Calculated properties

PtGeSe in Pca2$_1$
functional: r²SCAN with HSE06 band edges
p-type limit of E$_F$ − E$_V$: -0.41 eV
n-type Fermi-level limit below the conduction band edge: -0.87 eV

AgVO$_3$·H$_2$O in Pnma, substitutional Cl impurity at the O site, Wyck. 4c, x/a = 0.2, y/b = 0.25, z/c = 0.23
functional: r²SCAN+rVV10 with HSE06 band edges
remark: further charges may be stable
number of unpaired electrons per defect of charge +1: 0.00
number of unpaired electrons per defect of charge 0: 1